Q: What does HSE06 hybrid DFT give for Al2In2NSb3 (P3m1)?
A: The density of states within about 0.2 eV of the Fermi energy is 0.105 states/eV per atom.

Task: estimate the DFT-LDA result for TiSn2Se4Te2 (C2/m).
Answer: density of states within about 0.2 eV of the Fermi energy 0.397 states/eV per atom

Task: estimate the optB88-vdW result for niobium ditelluride (NbTe2) (R3m).
Answer: density of states within about 0.2 eV of the Fermi energy 1.034 states/eV per atom and mean carrier speed at the Fermi energy 2.396 10⁵ m/s

Task: estimate the LDA (VWN) result for AlAg6In (P-6m2).
Answer: density of states within about 0.2 eV of the Fermi energy 0.306 states/eV per atom

Q: What does DFT (PBEsol) give for Ag3Te (Pm-3m)?
A: The density of states within about 0.2 eV of the Fermi energy is 0.230 states/eV per atom, the mean carrier speed at the Fermi energy is 10.43 10⁵ m/s, the unscreened plasma energy averaged over polarisation directions is 6.296 eV and the bulk resistivity × MFP, directional mean is 14.42 10⁻¹⁶ Ω m².

Task: estimate the r2SCAN meta-GGA result for Au3Si (P6_3/mmc).
Answer: density of states within about 0.2 eV of the Fermi energy 0.263 states/eV per atom

Task: estimate the HISS result for TiGe (P-6m2).
Answer: density of states within about 0.2 eV of the Fermi energy 0.414 states/eV per atom, spin polarization near E_F -40.62 % and maximum site-projected spin moment 1.385 Bohr magnetons

Task: estimate the DFT (PBEsol) result for NbTiZr2N4 (P3m1).
Answer: density of states within about 0.2 eV of the Fermi energy 0.403 states/eV per atom, G_H 153.1 GPa, Hill-averaged Young's modulus 389.4 GPa, C11 522.3 GPa, C12 160.0 GPa and C13 155.6 GPa

Task: estimate the AM05 result for Pd5ScAs (P4/mmm).
Answer: density of states within about 0.2 eV of the Fermi energy 0.223 states/eV per atom

Task: estimate the BEEF-vdW result for AlCu (Pm-3m) (+2.4% biaxial strain parallel to (001), zero out-of-plane strain).
Answer: density of states within about 0.2 eV of the Fermi energy 0.367 states/eV per atom, mean carrier speed at the Fermi energy 9.342 10⁵ m/s and mean biaxial stress (tension positive) 3.759 GPa

Task: estimate the DFT (PBEsol) result for AgNi4 (R-3m) (fixed Pd4Ag cell).
Answer: density of states within about 0.2 eV of the Fermi energy 1.828 states/eV per atom, spin polarization near E_F -78.96 % and maximum site-projected spin moment 0.748 Bohr magnetons

Q: What does r2SCAN+SOC give for Ga2CuAgTi2 (P-6m2) (12 GPa)?
A: The density of states within about 0.2 eV of the Fermi energy is 0.762 states/eV per atom.

Q: What does SOGGA give for Ce2O2Se (P-3m1) (on the lattice of Ce2O2S)?
A: The density of states within about 0.2 eV of the Fermi energy is 2.047 states/eV per atom, the spin polarization near E_F is 65.19 % and the maximum site-projected spin moment is 0.756 Bohr magnetons.

Task: estimate the HSE06 hybrid DFT result for NiMg2Si (P6_3/mmc).
Answer: density of states within about 0.2 eV of the Fermi energy 0.278 states/eV per atom

Q: What does HSE06 hybrid DFT give for KCsSbF6 (P3m1)?
A: The density of states within about 0.2 eV of the Fermi energy is 0.424 states/eV per atom, the G_H is 3.34 GPa, the Hill-averaged Young's modulus is 9.45 GPa, the C11 is 28.29 GPa, the C12 is 25.04 GPa and the C13 is 12.44 GPa.

Task: estimate the GAM result for Mo2VTiO6 (R3) (under biaxial strain of +1.2% in the (0001) plane).
Answer: density of states within about 0.2 eV of the Fermi energy 0.714 states/eV per atom, spin polarization near E_F 12.02 % and maximum site-projected spin moment 1.613 Bohr magnetons

Q: What does r2SCAN meta-GGA give for Au2CaP4 (I4/mmm)?
A: The density of states within about 0.2 eV of the Fermi energy is 0.302 states/eV per atom.

Q: What does DFT-LDA give for AlB2-type zirconium diboride (P6/mmm) (+6.75% [11-20]/[1-100] shear strain)?
A: The density of states within about 0.2 eV of the Fermi energy is 0.100 states/eV per atom, the E_strain is 38.75 meV per atom and the shear stress is 18.44 GPa.

Q: What does DFT (PBEsol) give for Pt3Cu (Cmmm)?
A: The density of states within about 0.2 eV of the Fermi energy is 0.825 states/eV per atom, the mean carrier speed at the Fermi energy is 5.038 10⁵ m/s, the unscreened plasma energy averaged over polarisation directions is 7.433 eV and the bulk resistivity × MFP, directional mean is 5.899 10⁻¹⁶ Ω m².

Q: What does HSE06 hybrid DFT give for CuNiScLa (Amm2) (fixed LaYNiCu cell)?
A: The density of states within about 0.2 eV of the Fermi energy is 0.713 states/eV per atom.

Q: What does HSE06 hybrid DFT give for Zr3VP4 (P3m1)?
A: The density of states within about 0.2 eV of the Fermi energy is 0.367 states/eV per atom, the G_H is 93.11 GPa, the Hill-averaged Young's modulus is 232.1 GPa, the C11 is 236.4 GPa, the C12 is 101.7 GPa and the C13 is 104.5 GPa.

Task: estimate the rSCAN result for CuAgSr2 (R3m).
Answer: density of states within about 0.2 eV of the Fermi energy 0.575 states/eV per atom

Task: estimate the DFT (PBEsol) result for AgLiAsCl6 (C2) (remark: doubtful: the average over energy may be far from the value at the Fermi level itself, and can even change the other way).
Answer: density of states within about 0.2 eV of the Fermi energy 0.449 states/eV per atom

Task: estimate the OFR2 result for FeLu3Sb (P4/mmm) (fixed La3FeSb cell).
Answer: density of states within about 0.2 eV of the Fermi energy 1.076 states/eV per atom

Task: estimate the BEEF-vdW result for IrMo2Si3 (P4/mmm) (under biaxial strain of +3% in the (110) plane).
Answer: density of states within about 0.2 eV of the Fermi energy 0.692 states/eV per atom, E_strain 20.28 meV per atom and mean biaxial stress (tension positive) 7.353 GPa

Q: What does DFT-LDA give for Au3AsSe4 (P-43m)?
A: The density of states within about 0.2 eV of the Fermi energy is 0.559 states/eV per atom.

Task: estimate the HSE12s result for SrNi2Si2 (I4/mmm).
Answer: density of states within about 0.2 eV of the Fermi energy 0.454 states/eV per atom

Q: What does r2SCAN meta-GGA give for Ga2AgPdLa (I-4m2)?
A: The density of states within about 0.2 eV of the Fermi energy is 0.754 states/eV per atom.

Task: estimate the r2SCAN-L result for InZn2Zr3 (P4/mmm).
Answer: density of states within about 0.2 eV of the Fermi energy 0.876 states/eV per atom

Q: What does r2SCAN-L give for TiMoRu3Co3 (P-4m2)?
A: The density of states within about 0.2 eV of the Fermi energy is 1.076 states/eV per atom.

Task: estimate the DFT (PBEsol) result for Ga2Nb3HfN2 (P3m1).
Answer: density of states within about 0.2 eV of the Fermi energy 0.513 states/eV per atom, G_H 91.08 GPa, Hill-averaged Young's modulus 233.9 GPa, C11 271.2 GPa, C12 94.02 GPa and C13 159.6 GPa

Q: What does SCAN give for NbPt2Cu (Pmmm) (on the lattice of WPt2Cu)?
A: The density of states within about 0.2 eV of the Fermi energy is 0.462 states/eV per atom and the mean carrier speed at the Fermi energy is 6.434 10⁵ m/s.